Computed values

Formula & Symmetry & System & Method & Remark & Result \\
\hline
BaCoSe$_{2}$O$_{8}$ & No. 148 & N atom occupying an O lattice site (4-fold site), 1-in-24 replacement & r2SCAN+rVV10 & - & total spin moment m$_{s}$ of the cell 10 μB; largest local spin magnetic moment μ$_{spin}$ 2.807 μB \\
PbTi$_{2}$SnO$_{6}$ & No. 38 & Mn atom occupying a Ti lattice site, 1-in-8 replacement & vdW-DF2 & - & total spin moment m$_{s}$ of the cell 3 μB; largest local spin magnetic moment μ$_{spin}$ 2.442 μB \\
Fe$_{3}$Nb$_{3}$SO$_{11}$ & No. 1 & dopants on mutually distant sites & PBEsol & not the ground state & total spin moment m$_{s}$ of the cell 28 μB; largest local spin magnetic moment μ$_{spin}$ 3.774 μB; pair interaction energy E$_{int}$ (negative values indicate attraction) 0.071 eV \\
corundum-type Ga$_{2}$O$_{3}$ & - & Au atom occupying a Ga lattice site, 1-in-16 replacement & PBEsol & - & total spin moment m$_{s}$ of the cell 2 μB; largest local spin magnetic moment μ$_{spin}$ 0.850 μB \\
Ga$_{5}$Al$_{3}$P$_{3}$As$_{5}$ & No. 156 & neutral antisite Al on the P sublattice (site 2 of 3), calculated in a cell of 48 atoms & LDA & - & total spin moment m$_{s}$ of the cell 0.000 μB; largest local spin magnetic moment μ$_{spin}$ 0.000 μB \\
Mg$_{7}$NiO$_{8}$ & No. 123 & neutral Mg vacancy defect (site 1 of 4), calculated in a cell of 32 atoms & HLE17 & - & total spin moment m$_{s}$ of the cell 1.997 μB; largest local spin magnetic moment μ$_{spin}$ 1.200 μB \\
BaZnCl$_{4}$ & No. 60 & neutral Cl vacancy defect (site 1 of 2), calculated in a cell of 24 atoms & r2SCAN+D4 & - & total spin moment m$_{s}$ of the cell 1 μB; largest local spin magnetic moment μ$_{spin}$ 0.227 μB \\
CuSbS & No. 62 & Nb atom occupying a Sb lattice site, 1-in-8 replacement & r2SCAN+D3(BJ) & - & total spin moment m$_{s}$ of the cell 1.994 μB; largest local spin magnetic moment μ$_{spin}$ 1.135 μB \\
wadsleyite (Mg$_{2}$SiO$_{4}$) & No. 74 & Cd atom occupying a Si lattice site, 1-in-8 replacement & PBEsol & - & total spin moment m$_{s}$ of the cell 2 μB; largest local spin magnetic moment μ$_{spin}$ 0.387 μB \\
TaMn$_{2}$S$_{6}$ & - & Se atom occupying a S lattice site (next to 2 Mn and 1 Ta) in a sheet, 1-in-18 replacement & HSE06 & - & total spin moment m$_{s}$ of the cell 16 μB; largest local spin magnetic moment μ$_{spin}$ 3.129 μB \\
CdSiP$_{2}$ chalcopyrite & - & vanadium atom occupying a Cd lattice site, 1-in-10 replacement & PBEsol+SOC & - & total spin moment m$_{s}$ of the cell 2.999 μB; largest local spin magnetic moment μ$_{spin}$ 2.268 μB; magnitude of the largest atomic orbital magnetic moment 0.114 μB \\
Ba$_{3}$W$_{2}$O$_{9}$ & No. 166 & Sc atom occupying a Ba lattice site (site 2 of 2), 1-in-6 replacement & r2SCAN & doubtful & total spin moment m$_{s}$ of the cell 0.500 μB; largest local spin magnetic moment μ$_{spin}$ 0.146 μB \\